{"formula": "aqueous ligand substitution [Ge(OH)4] + C6H6O2 → [Ge(C6H4O2)(OH)2(H2O)] + H2O", "case": "ligand, in any protonation state: catecholate", "xc": "r2SCAN-D4/SMD//B3LYP-D4 with 12 explicit outer waters", "remark": "not checked against measurements, and ωB97M-V/SMD's mean absolute error on binding constants is 1.8 log units", "log10 of the equilibrium constant at 25 °C": 0.7}
{"formula": "[SnCl3(OH)(H2O)2](aq) + H⁺(aq) + Cl⁻(aq) = [SnCl4(H2O)2](aq) + H2O", "xc": "LC-ωPBE-D3(BJ)/SMD//B3LYP-D4 with no outer waters and a literature proton hydration energy", "remark": "not checked against measurements, and ωB97M-V/SMD's mean absolute error on binding constants is 8.1 log units", "log10 of the equilibrium constant at 25 °C": 8.2}
{"formula": "WO2(OH)2(H2O)2 + C6H6O2 = WO(C6H4O2)(OH)2(H2O) + 2 H2O (aqueous)", "case": "ligand, in any protonation state: catecholate", "xc": "ωB97M-V/C-PCM//B3LYP-D4 with no outer waters", "remark": "not checked against measurements, and ωB97M-V/SMD's mean absolute error on binding constants is 8.1 log units", "log10 of the equilibrium constant at 25 °C": 4.2}
{"formula": "As(OH)3 + C2H2O4 = As(C2O4)(OH) + 2 H2O (aqueous)", "case": "ligand, in any protonation state: oxalate", "xc": "LC-ωPBE-D3(BJ)/SMD//B3LYP-D4 with no outer waters", "remark": "not checked against measurements, and ωB97M-V/SMD's mean absolute error on binding constants is 8.1 log units", "log10 of the equilibrium constant at 25 °C": 0.1}
{"formula": "the aqueous equilibrium [CrO2(OH)2] + H4SiO4 ⇌ [CrO2(H3SiO4)(OH)] + H2O", "case": "ligand, in any protonation state: silicate", "xc": "LC-ωPBE-D3(BJ)/SMD//B3LYP-D4 with no outer waters", "remark": "not checked against measurements, and ωB97M-V/SMD's mean absolute error on binding constants is 8.1 log units", "log10 of the equilibrium constant at 25 °C": -0.7}
{"formula": "aqueous ligand substitution [Si(OH)4] + C2H5NO2 → [Si(C2H4NO2)(OH)3] + H2O", "case": "ligand, in any protonation state: acetohydroxamate", "xc": "ωB97M-V/SMD//B3LYP-D4 with 12 explicit outer waters", "remark": "not checked against measurements, and ωB97M-V/SMD's mean absolute error on binding constants is 1.8 log units", "log10 of the equilibrium constant at 25 °C": -1.7, "standard Gibbs energy of reaction at 25 °C [kJ/mol]": 9.6}
{"formula": "aqueous equilibrium [AsO2(OH)2]⁻ + C2H5NO2 + H2O ⇌ [As(C2H4NO2)(OH)5]⁻", "case": "ligand, in any protonation state: glycinate", "xc": "r2SCAN-D4/SMD//B3LYP-D4 with 12 explicit outer waters", "remark": "not checked against measurements, and ωB97M-V/SMD's mean absolute error on binding constants is 1.8 log units", "log10 of the equilibrium constant at 25 °C": -10.7}
{"formula": "the aqueous equilibrium [SiO(OH)3]⁻ + C6H6O2 ⇌ [Si(C6H4O2)(OH)3]⁻ + H2O", "case": "ligand, in any protonation state: catecholate", "xc": "ωB97M-V/SMD//B3LYP-D4 with 12 explicit outer waters plus a DLPNO-CCSD(T) correction found without them", "remark": "not checked against measurements, and ωB97M-V/SMD's mean absolute error on binding constants is 1.8 log units", "log10 of the equilibrium constant at 25 °C": 1.4}
{"formula": "the aqueous equilibrium [MoO3(C2H3O2)(OH)]²⁻ + C2H4O2 ⇌ [MoO3(C2H3O2)2(H2O)]²⁻", "case": "ligand, in any protonation state: acetate", "xc": "ωB97M-V/SMD//B3LYP-D4 with 12 explicit outer waters", "remark": "not checked against measurements, and ωB97M-V/SMD's mean absolute error on binding constants is 1.8 log units; a species often fell apart among outer waters", "log10 of the equilibrium constant at 25 °C": 2.7, "standard Gibbs energy of reaction at 25 °C [kJ/mol]": -15.4}
{"formula": "the aqueous equilibrium [VO2(OH)2]⁻ + H2O2 ⇌ [VO(O2)(OH)2]⁻ + H2O", "case": "ligand, in any protonation state: peroxide", "xc": "ωB97M-V/SMD//B3LYP-D4 with 12 explicit outer waters", "remark": "not checked against measurements, and ωB97M-V/SMD's mean absolute error on binding constants is 1.8 log units", "log10 of the equilibrium constant at 25 °C": 4.1, "standard Gibbs energy of reaction at 25 °C [kJ/mol]": -23.3}
{"formula": "aqueous equilibrium [AsO2(OH)2]⁻ + C3H4O4 ⇌ [As(C3H2O4)(OH)4]⁻", "case": "ligand, in any protonation state: malonate", "xc": "PBE0-D3(BJ)/SMD//B3LYP-D4 with 12 explicit outer waters", "remark": "not checked against measurements, and ωB97M-V/SMD's mean absolute error on binding constants is 1.8 log units", "log10 of the equilibrium constant at 25 °C": -6.9}
{"formula": "conversion of [Sb(OH)4]⁻ to [SbCl(OH)3]⁻ in water that consumes one Cl⁻ and one H⁺ and releases one H2O", "xc": "DLPNO-CCSD(T)/CBS//B3LYP-D4 plus ωB97M-V/SMD solvation with no outer waters and a literature proton hydration energy", "remark": "not checked against measurements, and ωB97M-V/SMD's mean absolute error on binding constants is 8.1 log units", "log10 of the equilibrium constant at 25 °C": 20.0}
{"formula": "aqueous ligand substitution [B(OH)3] + HF → [BF(OH)2] + H2O", "xc": "LC-ωPBE-D3(BJ)/SMD//B3LYP-D4 with no outer waters", "remark": "not checked against measurements, and ωB97M-V/SMD's mean absolute error on binding constants is 8.1 log units", "log10 of the equilibrium constant at 25 °C": 2.3}
{"formula": "TaO(OH)3(H2O)2 + C3H6O3 = Ta(C3H4O3)(OH)3(H2O) + 2 H2O (aqueous)", "case": "ligand, in any protonation state: L-lactate", "xc": "DLPNO-CCSD(T)/CBS//B3LYP-D4 plus ωB97M-V/SMD solvation with no outer waters", "remark": "not checked against measurements, and ωB97M-V/SMD's mean absolute error on binding constants is 8.1 log units", "log10 of the equilibrium constant at 25 °C": 6.8}
{"formula": "equilibrium in water between reactants [WO2F3(H2O)]⁻ + HF and products [WOF4(OH)]⁻ + H2O", "xc": "ωB97M-V/SMD//B3LYP-D4 with 12 explicit outer waters plus a DLPNO-CCSD(T) correction found without them", "remark": "not checked against measurements, and ωB97M-V/SMD's mean absolute error on binding constants is 1.8 log units", "log10 of the equilibrium constant at 25 °C": -5.5}
{"formula": "aqueous equilibrium [MoO3(OH)]⁻ + C4H6O6 ⇌ [MoO2(C4H4O6)(OH)(H2O)]⁻", "case": "ligand, in any protonation state: L-tartrate", "xc": "PBE0-D3(BJ)/SMD//B3LYP-D4 with no outer waters", "remark": "not checked against measurements, and ωB97M-V/SMD's mean absolute error on binding constants is 8.1 log units", "log10 of the equilibrium constant at 25 °C": 1.9}
{"formula": "exchange equilibrium [SiO2(OH)2]^2- + C2H5NO2 <=> [SiO(C2H3NO2)(OH)2]^2- + H2O in aqueous medium", "case": "ligand, in any protonation state: acetohydroxamate", "xc": "ωB97M-V/C-PCM//B3LYP-D4 with no outer waters", "remark": "not checked against measurements, and ωB97M-V/SMD's mean absolute error on binding constants is 8.1 log units", "log10 of the equilibrium constant at 25 °C": 8.3}
{"formula": "aqueous equilibrium [WO3(OH)]⁻ + C3H4O4 ⇌ [WO2(C3H2O4)(OH)(H2O)]⁻", "case": "ligand, in any protonation state: malonate", "xc": "ωB97M-V/C-PCM//B3LYP-D4 with no outer waters", "remark": "not checked against measurements, and ωB97M-V/SMD's mean absolute error on binding constants is 8.1 log units", "log10 of the equilibrium constant at 25 °C": 7.1}
{"formula": "exchange equilibrium [GeF3(OH)3]^2- + HF <=> [GeF4(OH)2]^2- + H2O in aqueous medium", "xc": "LC-ωPBE-D3(BJ)/SMD//B3LYP-D4 with no outer waters", "remark": "not checked against measurements, and ωB97M-V/SMD's mean absolute error on binding constants is 8.1 log units", "log10 of the equilibrium constant at 25 °C": 10.0}
{"formula": "Ti(OH)4(H2O)2 + C6H5NO2 = Ti(C6H4NO2)(OH)3(H2O) + 2 H2O (aqueous)", "case": "ligand, in any protonation state: picolinate", "xc": "r2SCAN-D4/SMD//B3LYP-D4 with 12 explicit outer waters", "remark": "not checked against measurements, and ωB97M-V/SMD's mean absolute error on binding constants is 1.8 log units", "log10 of the equilibrium constant at 25 °C": 9.0}
{"formula": "exchange equilibrium [TiOF2(OH)2]^2- + HF <=> [TiOF3(OH)]^2- + H2O in aqueous medium", "xc": "r2SCAN-D4/SMD//B3LYP-D4 with 12 explicit outer waters", "remark": "not checked against measurements, and ωB97M-V/SMD's mean absolute error on binding constants is 1.8 log units", "log10 of the equilibrium constant at 25 °C": 5.9}
{"formula": "aqueous ligand substitution [TaO(OH)3(H2O)2] + C6H6O → [Ta(C6H5O)(OH)4(H2O)] + H2O", "case": "ligand, in any protonation state: phenolate", "xc": "r2SCAN-D4/SMD//B3LYP-D4 with 12 explicit outer waters", "remark": "not checked against measurements, and ωB97M-V/SMD's mean absolute error on binding constants is 1.8 log units", "log10 of the equilibrium constant at 25 °C": 2.7}
{"formula": "[VO2Cl(H2O)3](aq) + H⁺(aq) + Cl⁻(aq) = [VOCl2(OH)(H2O)2](aq) + H2O", "xc": "ωB97M-V/SMD//B3LYP-D4 with no outer waters and a literature proton hydration energy", "remark": "not checked against measurements, and ωB97M-V/SMD's mean absolute error on binding constants is 8.1 log units", "log10 of the equilibrium constant at 25 °C": 2.2, "standard Gibbs energy of reaction at 25 °C [kJ/mol]": -12.7}
{"formula": "exchange equilibrium [WOF5(OH)]^2- + HF <=> [WOF6]^2- + H2O in aqueous medium", "xc": "r2SCAN-D4/SMD//B3LYP-D4 with 12 explicit outer waters", "remark": "not checked against measurements, and ωB97M-V/SMD's mean absolute error on binding constants is 1.8 log units", "log10 of the equilibrium constant at 25 °C": 1.5}
{"formula": "aqueous equilibrium [TeCl3(OH)(H2O)] + Cl⁻ + H⁺ ⇌ [TeCl4(H2O)2]", "xc": "ωB97M-V/C-PCM//B3LYP-D4 with no outer waters and a literature proton hydration energy", "remark": "not checked against measurements, and ωB97M-V/SMD's mean absolute error on binding constants is 8.1 log units", "log10 of the equilibrium constant at 25 °C": -6.4}
{"formula": "[MoO2Cl(OH)(H2O)2](aq) + H⁺(aq) + Cl⁻(aq) = [MoO2Cl2(H2O)2](aq) + H2O", "xc": "PBE0-D3(BJ)/SMD//B3LYP-D4 with 12 explicit outer waters", "remark": "not checked against measurements, and ωB97M-V/SMD's mean absolute error on binding constants is 1.8 log units", "log10 of the equilibrium constant at 25 °C": -7.7}
{"formula": "the aqueous equilibrium [Ti(OH)4(H2O)2] + C3H7NO3 ⇌ [Ti(C3H6NO3)(OH)3(H2O)] + 2 H2O", "case": "ligand, in any protonation state: L-serinate", "xc": "ωB97M-V/SMD//B3LYP-D4 with 12 explicit outer waters plus a DLPNO-CCSD(T) correction found without them", "remark": "not checked against measurements, and ωB97M-V/SMD's mean absolute error on binding constants is 1.8 log units", "log10 of the equilibrium constant at 25 °C": 8.6}
{"formula": "exchange equilibrium [Hf(OH)6]^2- + H3PO4 <=> [Hf(HPO4)(OH)4(H2O)]^2- + H2O in aqueous medium", "case": "ligand, in any protonation state: phosphate", "xc": "PBE0-D3(BJ)/SMD//B3LYP-D4 with 12 explicit outer waters", "remark": "not checked against measurements, and ωB97M-V/SMD's mean absolute error on binding constants is 1.8 log units; a structure keeps a stray imaginary mode", "log10 of the equilibrium constant at 25 °C": 12.8}
{"formula": "aqueous equilibrium [SiO(OH)3]⁻ + C6H6O3 ⇌ [Si(C6H5O3)(OH)4]⁻", "case": "ligand, in any protonation state: maltolate", "xc": "ωB97M-V/SMD//B3LYP-D4 with no outer waters", "remark": "not checked against measurements, and ωB97M-V/SMD's mean absolute error on binding constants is 8.1 log units", "log10 of the equilibrium constant at 25 °C": -1.9, "standard Gibbs energy of reaction at 25 °C [kJ/mol]": 10.8}
{"formula": "aqueous ligand substitution [MoO2F2(H2O)2] + HF → [MoOF3(OH)(H2O)] + H2O", "xc": "PBE0-D3(BJ)/SMD//B3LYP-D4 with 12 explicit outer waters", "remark": "not checked against measurements, and ωB97M-V/SMD's mean absolute error on binding constants is 1.8 log units; a species often fell apart among outer waters", "log10 of the equilibrium constant at 25 °C": -7.6}
{"formula": "aqueous ligand substitution [Hf(OH)4(H2O)2] + HF → [HfF(OH)3(H2O)2] + H2O", "xc": "ωB97M-V/SMD//B3LYP-D4 with no outer waters", "remark": "not checked against measurements, and ωB97M-V/SMD's mean absolute error on binding constants is 8.1 log units", "log10 of the equilibrium constant at 25 °C": 12.3, "standard Gibbs energy of reaction at 25 °C [kJ/mol]": -70.0}
{"formula": "conversion of [Sb(OH)3] to [Sb(H3SiO4)(OH)2(H2O)] by uptake of one H4SiO4 molecule in water", "case": "ligand, in any protonation state: silicate", "xc": "DLPNO-CCSD(T)/CBS//B3LYP-D4 plus ωB97M-V/SMD solvation with no outer waters", "remark": "not checked against measurements, and ωB97M-V/SMD's mean absolute error on binding constants is 8.1 log units", "log10 of the equilibrium constant at 25 °C": -2.2}